formula & space group & system & method & remark & result \\
\hline
Al2In2SbTe3 & Imm2 & - & PET-MAD-S 1.6 (machine-learned potential) & doubtful: the cell and its end members may not have kept one structure & excess enthalpy over a mechanical mixture of I4/mmm In$_4$SbTe$_3$ and I4/mmm Al$_4$SbTe$_3$ 25.32 meV per atom \\
AgAuK$_2$O$_4$(010) & Amm2 & 6.4-Å-thick slab & HSEsol & doubtful: it includes the strain energy of another functional's geometry & γ$_{surf}$ 0.22 J/m2 \\
B$_2$PAs(110) & I$\bar{4}$2d & 9.8-Å-thick slab & r2SCAN meta-GGA & - & γ$_{surf}$ 1.83 J/m2 \\
Pt4Ni3Al2 & C2/m & - & HISS & - & average DOS within approximately ±0.4 eV of the Fermi level 0.492 states/eV per atom \\
GaPtCa & P$\bar{6}$m2 & - & MS-PBEl & - & average DOS within approximately ±0.2 eV of the Fermi level 0.552 states/eV per atom; mean magnitude of the group velocity on the Fermi surface 6.579 10⁵ m/s \\
HfCu$_2$P$_2$ & P$\bar{3}$m1 & substitutional scandium on the hafnium site, 1 out of 6 & HSE06 hybrid DFT & - & average DOS within approximately ±0.4 eV of the Fermi level 0.092 states/eV per atom \\
δ1-MoN & - & substitutional sodium on the molybdenum site, 1 out of 27 & DFT-LDA & - & average DOS within approximately ±0.4 eV of the Fermi level 0.505 states/eV per atom \\
MgSc3Zn & Cmcm & - & r2SCAN meta-GGA & - & calculated bandgap energy 0.00 eV \\
KZnP & P63/mmc & As substituting for P, 1 in 8 & HSE06 hybrid DFT & - & substitutional energy -0.11 eV \\
Ag$_3$GeS$_4$ & Pmn2$_1$ & neutral sulfur monovacancy (site 2 of 3), 32-atom host supercell & HSE06 hybrid DFT & - & average DOS within approximately ±0.4 eV of the Fermi level 0.425 states/eV per atom \\
InBi$_3$Sn$_2$Se$_8$ & C2/m & substitutional sulfur on the selenium site (next to 3 Bi), 12.5% S-doped & HSE06 hybrid DFT & - & calculated max. energy gap near E$_F$ 0.788 eV; calculated E$_{gap}$ (HOMO-LUMO) 0.788 eV \\
Ti5Ta3C4 & R3m & Sc substituting for Ti (site 1 of 3), 1 in 20 & r2SCAN meta-GGA & - & unit cell dimension a 6.125 Å; unit-cell parameter c 15.02 Å; doped-site bond distance d$_{avg}$, averaged over the 3 nearest neighbours 2.263 Å; change in cell volume per atom 0.806 % \\